DFT results

CH2CCHCO adsorbed on Al/Ru-terminated RuAl(110)
functional: rev-vdW-DF2
closest C(ads)–Al(surf) contact: 2.23 Å
closest C(ads)–Ru(surf) contact: 2.03 Å
closest H(ads)–Ru(surf) contact: 1.83 Å
closest O(ads)–Al(surf) contact: 1.89 Å
maximum C–H bond distance in the adsorbate: 1.19 Å
d_max(C-C) within the adsorbate: 1.43 Å

CH3N(CH2)CH2CH2N* on Al-terminated Ni2Al3(10-11)
functional: rev-vdW-DF2
closest C(ads)–Al(surf) contact: 2.06 Å
closest N(ads)–Al(surf) contact: 2.01 Å
maximum C–N bond distance in the adsorbate: 1.53 Å
d_C–C of the adsorbed species: 1.52 Å

CHC adsorbed on (110)-oriented, Al/Rh-terminated RhAl after predeposition of 15.8 Al atoms per nm², in-plane cell area 1.01 nm²
functional: rev-vdW-DF2
remark: the surface itself rearranges; an adsorbed state may be short-lived
closest C(ads)–Al(surf) contact: 1.95 Å
d_C–C of the adsorbed species: 1.41 Å
intramolecular C–H bond length of the adsorbed species: 1.10 Å

adsorbed CH2C(C)CH on θ-CuAl2(101) with mixed Al/Cu termination
functional: rev-vdW-DF2
closest C(ads)–Al(surf) contact: 1.97 Å
closest C(ads)–Cu(surf) contact: 2.01 Å
d_max(C-C) within the adsorbate: 1.46 Å
intramolecular C–H bond length of the adsorbed species: 1.10 Å

CH3 adsorbate on Al/Ni-terminated NiAl(110) with a preadsorbed dmap density of 2.4 nm⁻², 1.64 nm² cell, dmap: 1-dimethylamino-2-propoxide
functional: rev-vdW-DF2
remark: the layer rearranges into a lower form than its reference
closest C(ads)–Al(surf) contact: 2.06 Å
closest C(ads)–Ni(surf) contact: 2.21 Å
maximum C–H bond distance in the adsorbate: 1.13 Å

CH3N(CH3)CH2C(CH3)O adsorbed on Al/Cu-terminated η2-CuAl(001) (axes b < c < a)
functional: rev-vdW-DF2
closest C(ads)–Al(surf) contact: 2.08 Å
closest O(ads)–Al(surf) contact: 1.77 Å
closest N(ads)–Al(surf) contact: 2.12 Å
d_max(C-C) within the adsorbate: 1.54 Å
intramolecular C–O bond length of the adsorbed species: 1.43 Å
maximum C–N bond distance in the adsorbate: 1.51 Å

CHCC adsorbed on Al-terminated D023-ZrAl3(110)
functional: rev-vdW-DF2
closest C(ads)–Al(surf) contact: 2.05 Å
closest C(ads)–Zr(surf) contact: 2.50 Å
d_max(C-C) within the adsorbate: 1.37 Å
intramolecular C–H bond length of the adsorbed species: 1.10 Å

CCHCC adsorbed on (110)-oriented, Al/Ir-terminated IrAl after predeposition of 15.6 Al atoms per nm², in-plane cell area 1.02 nm²
functional: rev-vdW-DF2
remark: an adsorbed state may be short-lived
closest C(ads)–Al(surf) contact: 2.05 Å
d_max(C-C) within the adsorbate: 1.52 Å
intramolecular C–H bond length of the adsorbed species: 1.09 Å